DFT results

Compound; Space group; Case; Method; Electric quadrupole coupling eQV_zz/h of the antimony-121 nucleus [MHz]; Asymmetry parameter η; Spin density integrated over the atom's Voronoi cell [electrons]
rutile SnO2; P42/mnm; In on Sn's site next to Sb on Sn's site, charge +1, spin 1/2, about Cs symmetry, nucleus: Sb with 6 O at 1.96 to 2.01 Å, part of the defect, 5.08 Å from the atom with the most spin; HSE; 68.3; 0.48; 0.000